Calculations on a Mg-for-Na substitution in Na₃Tm₂InSe₆ (space group C2/m, No. 12) (4g position, fractional coordinates 0, 0.33, 0, growth environment where the defect forms most readily) with r2SCAN+rVV10 with HSE06 band edges yield a ΔE_f(q = +1) with the Fermi energy at the VBM of -0.99 eV and a ΔE_f(q = 0) with the Fermi energy at the VBM of 1.18 eV.